Relaxed structures from a DFT study of a neutral S atom on Si's site in clean Si(001)-2×1, with its top layer of Ge

They can include metastable forms and reference structures, such as a clean host or a free molecule. Learned potentials proposed many of the starting structures, and made any amorphous part.

A slab (Ge16H32SSi207), relaxed in r2SCAN+rVV10 with the first 64 atoms held:
256
Lattice="15.3748 0 0 0 15.3748 0 0 0 32.5" pbc="T T F"
H 1.133 1.922 6
H 2.711 1.922 6
H 4.977 1.922 6
H 6.554 1.922 6
H 8.82 1.922 6
H 10.398 1.922 6
H 12.664 1.922 6
H 14.242 1.922 6
H 1.133 5.766 6
H 2.711 5.766 6
H 4.977 5.766 6
H 6.554 5.766 6
H 8.82 5.766 6
H 10.398 5.766 6
H 12.664 5.766 6
H 14.242 5.766 6
H 1.133 9.609 6
H 2.711 9.609 6
H 4.977 9.609 6
H 6.554 9.609 6
H 8.82 9.609 6
H 10.398 9.609 6
H 12.664 9.609 6
H 14.242 9.609 6
H 1.133 13.453 6
H 2.711 13.453 6
H 4.977 13.453 6
H 6.554 13.453 6
H 8.82 13.453 6
H 10.398 13.453 6
H 12.664 13.453 6
H 14.242 13.453 6
Si 0 1.922 6.968
Si 3.844 1.922 6.968
Si 7.687 1.922 6.968
Si 11.531 1.922 6.968
Si 0 5.766 6.968
Si 3.844 5.766 6.968
Si 7.687 5.766 6.968
Si 11.531 5.766 6.968
Si 0 9.609 6.968
Si 3.844 9.609 6.968
Si 7.687 9.609 6.968
Si 11.531 9.609 6.968
Si 0 13.453 6.968
Si 3.844 13.453 6.968
Si 7.687 13.453 6.968
Si 11.531 13.453 6.968
Si 0 0 8.327
Si 3.844 0 8.327
Si 7.687 0 8.327
Si 11.531 0 8.327
Si 0 3.844 8.327
Si 3.844 3.844 8.327
Si 7.687 3.844 8.327
Si 11.531 3.844 8.327
Si 0 7.687 8.327
Si 3.844 7.687 8.327
Si 7.687 7.687 8.327
Si 11.531 7.687 8.327
Si 0 11.531 8.327
Si 3.844 11.531 8.327
Si 7.687 11.531 8.327
Si 11.531 11.531 8.327
Si 1.922 0.003 9.685
Si 5.765 0.001 9.687
Si 9.609 0.001 9.681
Si 13.454 0.001 9.687
Si 1.922 3.844 9.682
Si 5.765 3.843 9.686
Si 9.609 3.843 9.681
Si 13.453 3.844 9.687
Si 1.922 7.685 9.681
Si 5.766 7.686 9.686
Si 9.609 7.686 9.68
Si 13.453 7.686 9.686
Si 1.922 11.531 9.683
Si 5.765 11.531 9.687
Si 9.609 11.532 9.681
Si 13.453 11.532 9.687
Si 1.922 1.927 11.044
Si 5.765 1.923 11.048
Si 9.609 1.923 11.038
Si 13.454 1.923 11.048
Si 1.922 5.764 11.039
Si 5.765 5.765 11.047
Si 9.609 5.765 11.036
Si 13.453 5.765 11.047
Si 1.922 9.605 11.037
Si 5.765 9.608 11.045
Si 9.609 9.608 11.035
Si 13.454 9.608 11.045
Si 1.922 13.453 11.04
Si 5.764 13.454 11.047
Si 9.609 13.454 11.037
Si 13.454 13.454 11.047
Si 0.003 1.927 12.407
Si 3.841 1.927 12.407
Si 7.692 1.922 12.401
Si 11.526 1.923 12.401
Si 0.005 5.764 12.402
Si 3.839 5.764 12.403
Si 7.693 5.763 12.399
Si 11.525 5.764 12.4
Si 0.006 9.604 12.4
Si 3.838 9.604 12.4
Si 7.693 9.607 12.397
Si 11.525 9.608 12.397
Si 0.005 13.453 12.404
Si 3.838 13.455 12.404
Si 7.692 13.456 12.399
Si 11.526 13.457 12.399
Si 0.009 0.004 13.761
Si 3.833 0.004 13.763
Si 7.694 0.002 13.761
Si 11.52 0.003 13.761
Si 3.842 3.849 13.771
Si 7.698 3.843 13.76
Si 11.526 3.844 13.761
Si 0.005 3.85 13.771
Si 0.006 7.683 13.763
Si 3.833 7.683 13.764
Si 7.692 7.685 13.757
Si 11.52 7.686 13.756
Si 0.012 11.525 13.757
Si 3.834 11.526 13.755
Si 7.696 11.531 13.751
Si 11.527 11.531 13.752
Si 1.921 0.003 15.142
Si 5.764 0.004 15.103
Si 9.606 0.004 15.139
Si 13.452 0.005 15.098
Si 1.924 3.843 15.141
Si 5.778 3.848 15.114
Si 9.612 3.835 15.135
Si 13.447 3.852 15.116
Si 1.919 7.684 15.141
Si 5.767 7.681 15.105
Si 9.605 7.686 15.132
Si 13.446 7.683 15.101
Si 1.923 11.527 15.135
Si 5.767 11.526 15.09
Si 9.612 11.54 15.123
Si 13.455 11.526 15.094
Si 5.758 9.605 16.447
Si 13.454 9.602 16.449
Si 5.757 13.446 16.436
Si 13.463 13.451 16.435
Si 1.923 1.925 16.512
Si 5.773 1.926 16.462
Si 9.612 1.923 16.514
Si 13.453 1.924 16.458
Si 1.92 5.763 16.509
Si 5.777 5.771 16.476
Si 9.608 5.76 16.495
Si 13.439 5.778 16.476
Si 1.919 9.606 16.504
Si 9.606 9.617 16.483
Si 1.922 13.449 16.499
Si 9.61 13.453 16.498
Si 3.875 1.924 17.842
Si 11.562 1.927 17.846
Si 15.346 1.924 17.844
Si 3.871 5.759 17.841
Si 15.344 5.759 17.844
Si 3.869 9.611 17.836
Si 7.664 9.641 17.821
Si 11.545 9.636 17.823
Si 15.343 9.61 17.837
Si 3.87 13.446 17.83
Si 7.648 13.447 17.813
Si 11.572 13.457 17.811
Si 15.35 13.45 17.829
Si 7.666 1.928 17.852
Si 7.691 5.75 17.865
Si 11.525 5.758 17.865
Si 3.876 3.844 19.208
Si 7.644 3.838 19.247
Si 11.56 3.839 19.23
Si 15.307 3.843 19.211
Si 3.912 7.685 19.185
Si 7.669 7.717 19.165
Si 11.557 7.717 19.183
Si 15.322 7.685 19.188
Si 3.873 11.53 19.197
Si 7.624 11.544 19.2
Si 11.569 11.549 19.183
Si 15.314 11.532 19.192
Si 3.901 15.368 19.186
Si 7.654 15.354 19.174
Si 11.609 15.362 19.18
Si 15.351 15.369 19.19
S 9.604 7.726 20.385
Si 9.602 11.506 20.443
Si 9.632 15.256 20.407
Si 9.607 3.711 20.512
Si 1.903 3.844 20.47
Si 1.933 7.69 20.463
Si 1.901 11.53 20.463
Si 1.943 15.372 20.46
Si 5.743 11.525 20.648
Si 13.433 11.53 20.635
Si 5.783 15.355 20.622
Si 13.484 15.363 20.637
Si 5.747 3.837 20.668
Si 13.43 3.836 20.671
Si 5.803 7.686 20.653
Si 13.442 7.684 20.666
Si 9.64 1.746 21.755
Si 1.919 1.918 21.803
Si 1.917 5.77 21.801
Si 1.913 9.609 21.803
Si 9.593 9.593 21.763
Si 9.615 13.396 21.808
Si 1.919 13.453 21.802
Si 5.745 1.891 22.02
Si 13.447 1.898 22.039
Si 5.748 5.767 22.049
Si 5.757 9.6 22.036
Si 13.442 9.614 22.027
Si 13.449 13.445 22.032
Si 5.76 13.451 22.034
Si 13.439 5.763 22.063
Si 9.639 5.119 22.35
Si 7.782 1.892 23.204
Si 11.424 9.414 23.237
Si 7.783 9.583 23.238
Si 11.432 1.742 23.258
Si 3.76 1.779 23.307
Si 0.074 2.04 23.296
Si 0.08 5.64 23.299
Si 3.748 5.906 23.305
Si 3.757 9.472 23.301
Si 0.066 9.732 23.298
Si 0.074 13.318 23.295
Si 7.768 13.34 23.274
Si 3.762 13.58 23.298
Si 11.456 13.582 23.304
Si 7.692 5.903 23.386
Si 11.514 6.013 23.418
Ge 10.584 11.5 23.996
Ge 2.913 3.84 24.105
Ge 0.926 7.688 24.121
Ge 2.906 11.528 24.105
Ge 0.927 15.366 24.115
Ge 10.895 3.856 24.25
Ge 8.644 15.319 24.224
Ge 8.456 3.867 24.381
Ge 8.504 7.753 24.571
Ge 8.241 11.453 24.713
Ge 0.535 3.838 24.9
Ge 3.307 7.692 24.926
Ge 0.527 11.526 24.904
Ge 3.306 15.364 24.918
Ge 11.05 15.362 24.942
Ge 11.019 7.778 25.014

A slab (Ge16H32SSi207), relaxed in r2SCAN+rVV10 with the first 64 atoms held:
256
Lattice="15.3748 0 0 0 15.3748 0 0 0 32.5" pbc="T T F"
H 1.133 1.922 6
H 2.711 1.922 6
H 4.977 1.922 6
H 6.554 1.922 6
H 8.82 1.922 6
H 10.398 1.922 6
H 12.664 1.922 6
H 14.242 1.922 6
H 1.133 5.766 6
H 2.711 5.766 6
H 4.977 5.766 6
H 6.554 5.766 6
H 8.82 5.766 6
H 10.398 5.766 6
H 12.664 5.766 6
H 14.242 5.766 6
H 1.133 9.609 6
H 2.711 9.609 6
H 4.977 9.609 6
H 6.554 9.609 6
H 8.82 9.609 6
H 10.398 9.609 6
H 12.664 9.609 6
H 14.242 9.609 6
H 1.133 13.453 6
H 2.711 13.453 6
H 4.977 13.453 6
H 6.554 13.453 6
H 8.82 13.453 6
H 10.398 13.453 6
H 12.664 13.453 6
H 14.242 13.453 6
Si 0 1.922 6.968
Si 3.844 1.922 6.968
Si 7.687 1.922 6.968
Si 11.531 1.922 6.968
Si 0 5.766 6.968
Si 3.844 5.766 6.968
Si 7.687 5.766 6.968
Si 11.531 5.766 6.968
Si 0 9.609 6.968
Si 3.844 9.609 6.968
Si 7.687 9.609 6.968
Si 11.531 9.609 6.968
Si 0 13.453 6.968
Si 3.844 13.453 6.968
Si 7.687 13.453 6.968
Si 11.531 13.453 6.968
Si 0 0 8.327
Si 3.844 0 8.327
Si 7.687 0 8.327
Si 11.531 0 8.327
Si 0 3.844 8.327
Si 3.844 3.844 8.327
Si 7.687 3.844 8.327
Si 11.531 3.844 8.327
Si 0 7.687 8.327
Si 3.844 7.687 8.327
Si 7.687 7.687 8.327
Si 11.531 7.687 8.327
Si 0 11.531 8.327
Si 3.844 11.531 8.327
Si 7.687 11.531 8.327
Si 11.531 11.531 8.327
Si 1.922 0 9.681
Si 5.766 0 9.687
Si 9.609 0 9.682
Si 13.453 0 9.687
Si 1.922 3.841 9.681
Si 5.77 3.843 9.691
Si 9.605 3.842 9.685
Si 13.453 3.841 9.686
Si 1.922 7.688 9.682
Si 5.765 7.688 9.682
Si 9.61 7.687 9.677
Si 13.453 7.687 9.688
Si 1.922 11.534 9.68
Si 5.769 11.534 9.689
Si 9.605 11.531 9.686
Si 13.453 11.533 9.686
Si 1.921 1.921 11.038
Si 9.612 1.922 11.041
Si 13.455 1.921 11.048
Si 1.917 5.765 11.034
Si 5.75 5.776 11.049
Si 9.625 5.775 11.038
Si 13.458 5.764 11.044
Si 1.916 9.611 11.034
Si 5.747 9.602 11.045
Si 9.623 9.598 11.04
Si 13.457 9.61 11.045
Si 1.921 13.454 11.038
Si 9.611 13.452 11.041
Si 13.455 13.454 11.048
Si 5.765 1.922 11.052
Si 5.764 13.453 11.052
Si 0.007 1.92 12.402
Si 3.836 1.919 12.402
Si 7.695 1.925 12.399
Si 11.528 1.919 12.403
Si 7.693 5.685 12.353
Si 0.007 5.763 12.403
Si 3.828 5.758 12.402
Si 11.535 5.758 12.401
Si 0.006 9.611 12.403
Si 3.828 9.617 12.401
Si 11.534 9.616 12.403
Si 7.687 9.691 12.351
Si 7.694 13.449 12.399
Si 0.007 13.454 12.402
Si 3.836 13.456 12.402
Si 11.528 13.455 12.402
Si 3.831 7.688 13.741
Si 11.524 7.686 13.742
Si 0.008 -0.001 13.763
Si 3.831 0 13.764
Si 7.695 0 13.766
Si 11.521 0 13.764
Si 0.013 3.841 13.761
Si 3.833 3.839 13.762
Si 7.701 3.836 13.786
Si 11.529 3.839 13.764
Si 0.01 7.687 13.756
S 7.694 7.686 13.752
Si 0.013 11.533 13.76
Si 3.834 11.536 13.763
Si 7.7 11.539 13.785
Si 11.529 11.536 13.763
Si 1.918 -0.001 15.143
Si 5.762 0 15.101
Si 13.452 -0.001 15.103
Si 1.924 3.84 15.143
Si 5.763 3.832 15.104
Si 9.621 3.832 15.146
Si 13.46 3.841 15.103
Si 1.925 7.686 15.144
Si 13.448 7.687 15.105
Si 1.924 11.534 15.142
Si 5.763 11.543 15.105
Si 9.621 11.541 15.145
Si 13.46 11.533 15.103
Si 9.608 15.373 15.142
Si 5.697 7.69 15.152
Si 9.693 7.681 15.205
Si 13.455 5.764 16.45
Si 13.454 9.61 16.45
Si 1.923 1.92 16.511
Si 5.767 1.915 16.459
Si 9.611 1.914 16.516
Si 13.455 1.92 16.455
Si 5.785 5.749 16.452
Si 9.6 5.744 16.517
Si 1.925 5.764 16.506
Si 1.925 9.61 16.505
Si 5.784 9.627 16.454
Si 9.598 9.624 16.512
Si 1.923 13.454 16.511
Si 5.766 13.46 16.46
Si 9.611 13.458 16.516
Si 13.455 13.454 16.455
Si 3.873 1.919 17.843
Si 7.66 1.921 17.844
Si 11.564 1.918 17.843
Si 15.347 1.922 17.841
Si 3.877 5.774 17.834
Si 11.565 5.771 17.838
Si 15.348 5.765 17.839
Si 3.875 9.6 17.834
Si 11.563 9.601 17.835
Si 15.348 9.608 17.838
Si 3.873 13.456 17.844
Si 7.659 13.453 17.845
Si 11.564 13.454 17.843
Si 15.347 13.451 17.842
Si 7.661 5.76 17.855
Si 7.66 9.613 17.853
Si 3.907 0 19.207
Si 7.661 0 19.204
Si 11.596 -0.001 19.206
Si 15.349 -0.001 19.199
Si 3.878 3.846 19.193
Si 7.627 3.836 19.21
Si 11.558 3.843 19.196
Si 15.315 3.843 19.2
Si 3.912 7.687 19.203
Si 7.662 7.687 19.205
Si 11.592 7.687 19.202
Si 15.35 7.687 19.196
Si 3.877 11.528 19.194
Si 7.626 11.536 19.209
Si 11.556 11.529 19.195
Si 15.315 11.529 19.2
Si 1.941 0 20.47
Si 9.63 -0.001 20.47
Si 1.908 3.847 20.463
Si 9.595 3.843 20.471
Si 1.943 7.687 20.465
Si 9.63 7.686 20.472
Si 1.907 11.528 20.464
Si 9.593 11.53 20.471
Si 13.43 3.844 20.645
Si 13.48 7.687 20.646
Si 13.429 11.527 20.644
Si 13.481 15.373 20.649
Si 5.791 0 20.652
Si 5.741 3.843 20.652
Si 5.792 7.687 20.654
Si 5.741 11.53 20.651
Si 1.921 1.924 21.801
Si 9.611 1.92 21.808
Si 1.924 5.765 21.804
Si 9.61 5.764 21.809
Si 1.925 9.609 21.802
Si 9.61 9.609 21.808
Si 1.922 13.451 21.803
Si 9.611 13.452 21.808
Si 5.766 1.922 22.043
Si 13.455 1.921 22.037
Si 5.767 5.764 22.043
Si 13.454 5.764 22.037
Si 5.767 9.61 22.043
Si 13.454 9.608 22.037
Si 13.454 13.449 22.036
Si 5.766 13.451 22.041
Si 3.761 1.796 23.299
Si 11.455 1.792 23.3
Si 0.081 2.049 23.295
Si 7.769 2.048 23.303
Si 0.081 5.635 23.297
Si 7.769 5.635 23.303
Si 3.764 5.894 23.302
Si 11.454 5.893 23.3
Si 3.764 9.481 23.301
Si 11.454 9.48 23.301
Si 0.082 9.734 23.296
Si 7.77 9.738 23.303
Si 0.081 13.32 23.296
Si 7.768 13.323 23.302
Si 3.763 13.581 23.299
Si 11.454 13.58 23.299
Ge 2.906 3.845 24.112
Ge 10.598 3.842 24.11
Ge 0.934 7.684 24.112
Ge 8.621 7.686 24.116
Ge 2.908 11.532 24.112
Ge 10.597 11.531 24.112
Ge 0.927 15.372 24.114
Ge 8.622 15.373 24.117
Ge 3.303 0.001 24.903
Ge 10.999 -0.001 24.908
Ge 0.531 3.841 24.906
Ge 8.226 3.841 24.911
Ge 3.309 7.688 24.909
Ge 10.998 7.687 24.908
Ge 0.533 11.527 24.905
Ge 8.224 11.531 24.911
